DFT results

1. low-density amorphous structure of InGaZnO₄ at 4.75 grams per cubic centimetre, O atom (bonded to 1 In, 1 Ga and 1 Zn; 4.00 Å from the defect) at interstitial H (charge +1; as a hydroxyl; nearest metals Zn at 2.3 Å, Zn at 2.4 Å, In at 2.6 Å, Zn at 2.7 Å and Ga at 2.9 Å): HSE06 on r²SCAN geometries (remark: such values missed their lab check; a learned potential made the glass) NQCC C_Q for ¹⁷O 5.32 MHz